TiO2 in the rutile structure with Ti partially replaced by Al and Ta (1 and 1, respectively, in 8 formula units), most stable configuration found, cell and ions fully relaxed, Cm symmetry, ideal rutile axes (a ≤ b) / PBEsol on r2SCAN+rVV10 geometries (remark: not checked against measurements) / mean Born effective charge of Ti along a: 5.95 e / mean Born effective charge of Ti along b: 5.95 e / mean Born effective charge of Ti along c: 6.94 e / mean Born effective charge of Al along a: 3.60 e / mean Born effective charge of Al along b: 3.60 e / mean Born effective charge of Al along c: 4.21 e
rutile polymorph of TiO2, (101) film strained 25% of the way to the lattice of IrO2, space group P21/c, the ideal rutile cell's axes / PBEsol on r2SCAN+rVV10 geometries (remark: not checked against measurements) / mean Born effective charge of Ti along a: 6.35 e / mean Born effective charge of Ti along b: 6.27 e / mean Born effective charge of Ti along c: 7.64 e / mean Born effective charge of O along a: -3.17 e / mean Born effective charge of O along b: -3.13 e / mean Born effective charge of O along c: -3.82 e
TiO2:Sn (rutile, 1 Sn_Ti in 8 f.u.), (001) film, 0% biaxial strain, space group C2/m, ideal rutile axes with a ≤ b / PBEsol on r2SCAN+rVV10 geometries (remark: not checked against measurements) / mean Born effective charge of Ti along a: 6.06 e / mean Born effective charge of Ti along b: 6.06 e / mean Born effective charge of Ti along c: 7.39 e / mean Born effective charge of Sn along a: 4.74 e / mean Born effective charge of Sn along b: 4.74 e / mean Born effective charge of Sn along c: 5.22 e
rutile polymorph of TiO2, coherent (101) epilayer on WO2 substrate, SG P1, ideal rutile crystal axes / PBEsol on r2SCAN+rVV10 geometries (remark: not checked against measurements) / mean Born effective charge of Ti along a: 5.06 e / mean Born effective charge of Ti along b: 5.39 e / mean Born effective charge of Ti along c: 7.36 e / mean Born effective charge of O along a: -2.53 e / mean Born effective charge of O along b: -2.70 e / mean Born effective charge of O along c: -3.68 e
Al-doped anatase TiO2 with 4 Al substituting for Ti and 2 oxygen vacancies per 16 formula units, stress-free P-1 cell, most stable atomic arrangement found, axes from the ideal anatase unit cell (a ≤ b) / PBEsol on r2SCAN+rVV10 geometries (remark: not checked against measurements; a lower form of the anatase cell exists) / mean Born effective charge of Ti along a: 5.39 e / mean Born effective charge of Ti along b: 5.27 e / mean Born effective charge of Ti along c: 5.08 e / mean Born effective charge of Al along a: 3.72 e / mean Born effective charge of Al along b: 2.81 e / mean Born effective charge of Al along c: 3.34 e
perovskite SrTiO3 with 1 La for Sr and 1 Al for Ti in 4 formula units, lowest arrangement found, (111) film at +2% biaxial strain, space group P1, pseudocubic axes a ≤ b ≤ c / PBEsol on r2SCAN+rVV10 geometries (remark: not checked against measurements; for one orientation of the dopants) / mean Born effective charge of Ti along a: 6.29 e / mean Born effective charge of Ti along b: 6.43 e / mean Born effective charge of Ti along c: 6.43 e / mean Born effective charge of Al along a: 3.96 e / mean Born effective charge of Al along b: 3.90 e / mean Born effective charge of Al along c: 4.00 e
a (110) superlattice of perovskite SrTiO3 and SrZrO3, 1 and 1 cation planes in turn, stress-free, space group P21, pseudocubic axes a ≤ b / PBEsol on r2SCAN+rVV10 geometries (remark: not checked against measurements) / mean Born effective charge of Ti along a: 6.13 e / mean Born effective charge of Ti along b: 6.20 e / mean Born effective charge of Ti along c: 5.09 e / mean Born effective charge of O along a: -2.93 e / mean Born effective charge of O along b: -2.94 e / mean Born effective charge of O along c: -2.68 e
perovskite SrTiO3 with 2 Nd for Sr and 1 Sr vacancy in 4 formula units, lowest arrangement found, stress-free, space group Cm, pseudocubic axes a ≤ b ≤ c / PBEsol on r2SCAN+rVV10 geometries (remark: not checked against measurements) / mean Born effective charge of Ti along a: 6.98 e / mean Born effective charge of Ti along b: 6.73 e / mean Born effective charge of Ti along c: 6.97 e / mean Born effective charge of O along a: -3.20 e / mean Born effective charge of O along b: -3.19 e / mean Born effective charge of O along c: -3.17 e
TiO2 in the rutile structure with Ti partially replaced by Dy and Ta (1 and 1, respectively, in 8 formula units), most stable configuration found, cell and ions fully relaxed, Cm symmetry, ideal rutile axes (a ≤ b) / PBEsol on r2SCAN+rVV10 geometries (remark: not checked against measurements) / mean Born effective charge of Ti along a: 5.70 e / mean Born effective charge of Ti along b: 5.70 e / mean Born effective charge of Ti along c: 6.85 e / mean Born effective charge of Dy along a: 4.37 e / mean Born effective charge of Dy along b: 4.37 e / mean Born effective charge of Dy along c: 5.31 e
anatase-phase TiO2 with 1 N substituted for O and 1 H inserted interstitially in a cell of 16 formula units, lowest-energy configuration found, zero stress, space group Pm, axes of the ideal anatase cell with a ≤ b / PBEsol on r2SCAN+rVV10 geometries (remark: not checked against measurements) / mean Born effective charge of Ti along a: 6.53 e / mean Born effective charge of Ti along b: 6.49 e / mean Born effective charge of Ti along c: 5.68 e / mean Born effective charge of O along a: -3.34 e / mean Born effective charge of O along b: -3.20 e / mean Born effective charge of O along c: -2.86 e
TiO2:Hf (rutile, 1 Hf_Ti in 8 f.u.), Cm phase, epitaxially strained in the (110) plane to match SnO2, ideal rutile parent axes ordered a ≤ b / PBEsol on r2SCAN+rVV10 geometries (remark: not checked against measurements; functionals give different space groups; for one orientation of the dopants) / mean Born effective charge of Ti along a: 5.64 e / mean Born effective charge of Ti along b: 5.64 e / mean Born effective charge of Ti along c: 6.28 e / mean Born effective charge of Hf along a: 5.90 e / mean Born effective charge of Hf along b: 5.90 e / mean Born effective charge of Hf along c: 7.24 e
TiO2:Ge (rutile, 1 Ge_Ti in 8 f.u.), (001) film, +2% biaxial strain, space group P-1, ideal rutile axes with a ≤ b / PBEsol on r2SCAN+rVV10 geometries (remark: not checked against measurements) / mean Born effective charge of Ti along a: 5.69 e / mean Born effective charge of Ti along b: 5.71 e / mean Born effective charge of Ti along c: 7.36 e / mean Born effective charge of Ge along a: 4.84 e / mean Born effective charge of Ge along b: 4.75 e / mean Born effective charge of Ge along c: 5.43 e
perovskite SrTiO3 with 1 Hf for Ti in 4 formula units, (111) film clamped to the lattice of SrRuO3, space group P1, pseudocubic axes a ≤ b ≤ c / PBEsol on r2SCAN+rVV10 geometries (remark: not checked against measurements; for one orientation of the dopants) / mean Born effective charge of Ti along a: 6.84 e / mean Born effective charge of Ti along b: 6.83 e / mean Born effective charge of Ti along c: 6.45 e / mean Born effective charge of O along a: -3.08 e / mean Born effective charge of O along b: -3.08 e / mean Born effective charge of O along c: -3.02 e
superlattice of alternating (111) layers of perovskite SrTiO3 and BaTiO3, 3 and 1 cation planes in turn, stress-free, space group Cm, pseudocubic axes a ≤ b ≤ c / PBEsol on r2SCAN+rVV10 geometries (remark: not checked against measurements) / mean Born effective charge of Ti along a: 7.00 e / mean Born effective charge of Ti along b: 6.93 e / mean Born effective charge of Ti along c: 6.90 e / mean Born effective charge of O along a: -3.20 e / mean Born effective charge of O along b: -3.18 e / mean Born effective charge of O along c: -3.17 e
a (001) superlattice of rutile TiO2 and SiO2, 2 and 2 cation planes in turn, stress-free, space group P-421m, the ideal rutile cell's axes a ≤ b / PBEsol on r2SCAN+rVV10 geometries (remark: not checked against measurements) / mean Born effective charge of Ti along a: 6.11 e / mean Born effective charge of Ti along b: 6.11 e / mean Born effective charge of Ti along c: 6.16 e / mean Born effective charge of Si along a: 4.04 e / mean Born effective charge of Si along b: 4.04 e / mean Born effective charge of Si along c: 5.13 e
periodic (001) heterostructure of rutile-structured TiO2 and HfO2, 3 and 1 cation planes in turn, stress-free, space group Imma, the ideal rutile cell's axes a ≤ b / PBEsol on r2SCAN+rVV10 geometries (remark: not checked against measurements) / mean Born effective charge of Ti along a: 5.81 e / mean Born effective charge of Ti along b: 5.81 e / mean Born effective charge of Ti along c: 6.99 e / mean Born effective charge of Hf along a: 5.71 e / mean Born effective charge of Hf along b: 5.71 e / mean Born effective charge of Hf along c: 7.04 e
rutile TiO2 with 1 Te for Ti in 16 formula units, stress-free, space group Fmm2, the ideal rutile cell's axes a ≤ b / PBEsol on r2SCAN+rVV10 geometries (remark: not checked against measurements; its symmetry isn't settled) / mean Born effective charge of Ti along a: 6.29 e / mean Born effective charge of Ti along b: 6.29 e / mean Born effective charge of Ti along c: 7.61 e / mean Born effective charge of Te along a: 6.22 e / mean Born effective charge of Te along b: 6.22 e / mean Born effective charge of Te along c: 7.77 e
Bi-doped rutile TiO2 with 1 Bi replacing Ti and 1 interstitial H per 8 formula units, most stable of the configurations tested, unstressed P1 structure, axes as in ideal rutile with a ≤ b / PBEsol on r2SCAN+rVV10 geometries (remark: not checked against measurements) / mean Born effective charge of Ti along a: 5.54 e / mean Born effective charge of Ti along b: 5.70 e / mean Born effective charge of Ti along c: 6.72 e / mean Born effective charge of Bi along a: 4.86 e / mean Born effective charge of Bi along b: 5.05 e / mean Born effective charge of Bi along c: 6.06 e
perovskite-phase BaTiO3 with Mg occupying 1 of the Ba sites in 8 formula units, equilibrium P4mm lattice, pseudocubic axes a, b, c from shortest to longest / PBEsol on r2SCAN+rVV10 geometries (remark: not checked against measurements) / mean Born effective charge of Ti along a: 6.65 e / mean Born effective charge of Ti along b: 6.65 e / mean Born effective charge of Ti along c: 5.06 e / mean Born effective charge of O along a: -3.10 e / mean Born effective charge of O along b: -3.10 e / mean Born effective charge of O along c: -2.62 e
rutile TiO2 with 1 Gd for Ti and 1 Ta for Ti in 8 formula units, lowest arrangement found, stress-free, space group P1, the ideal rutile cell's axes a ≤ b / PBEsol on r2SCAN+rVV10 geometries (remark: not checked against measurements) / mean Born effective charge of Ti along a: 5.63 e / mean Born effective charge of Ti along b: 5.58 e / mean Born effective charge of Ti along c: 6.78 e / mean Born effective charge of Gd along a: 4.35 e / mean Born effective charge of Gd along b: 4.35 e / mean Born effective charge of Gd along c: 5.31 e
rutile TiO2 with 2 La for Ti and 1 O vacancy in 8 formula units, lowest arrangement found, (001) film at -2% biaxial strain, space group P1, the ideal rutile cell's axes a ≤ b / PBEsol on r2SCAN+rVV10 geometries (remark: not checked against measurements; the rutile cell is partly reconstructed) / mean Born effective charge of Ti along a: 4.70 e / mean Born effective charge of Ti along b: 4.81 e / mean Born effective charge of Ti along c: 5.42 e / mean Born effective charge of La along a: 4.23 e / mean Born effective charge of La along b: 4.37 e / mean Born effective charge of La along c: 4.73 e
TiO2:Zr (rutile, 1 Zr_Ti in 16 f.u.), stress-free, space group Fmmm, the ideal rutile cell's axes a ≤ b / PBEsol on r2SCAN+rVV10 geometries (remark: not checked against measurements; its symmetry isn't settled) / mean Born effective charge of Ti along a: 6.25 e / mean Born effective charge of Ti along b: 6.25 e / mean Born effective charge of Ti along c: 7.58 e / mean Born effective charge of Zr along a: 6.07 e / mean Born effective charge of Zr along b: 6.07 e / mean Born effective charge of Zr along c: 7.25 e
Ruddlesden-Popper Sr3Ti2O7 with 2 Ba for Sr in 2 formula units, lowest arrangement found, stress-free, space group I4/mmm, the ideal Ruddlesden-Popper cell's axes a ≤ b / PBEsol on r2SCAN+rVV10 geometries (remark: not checked against measurements) / mean Born effective charge of Ti along a: 7.05 e / mean Born effective charge of Ti along b: 7.05 e / mean Born effective charge of Ti along c: 5.72 e / mean Born effective charge of O along a: -3.09 e / mean Born effective charge of O along b: -3.09 e / mean Born effective charge of O along c: -2.81 e
perovskite SrTiO3 with 6 Ba for Sr in 8 formula units, one quasi-random cell, stress-free, space group Cm, pseudocubic axes a ≤ b ≤ c / PBEsol on r2SCAN+rVV10 geometries (remark: not checked against measurements) / mean Born effective charge of Ti along a: 6.51 e / mean Born effective charge of Ti along b: 6.40 e / mean Born effective charge of Ti along c: 6.40 e / mean Born effective charge of O along a: -3.08 e / mean Born effective charge of O along b: -3.05 e / mean Born effective charge of O along c: -3.05 e